DFT results

In₂Ga₃N₃As₂(010) [Cm] (5.4 Å thick layer) was studied in r²SCAN+D3(BJ)-ATM, where its conduction band minimum below the vacuum level equals 4.3 eV.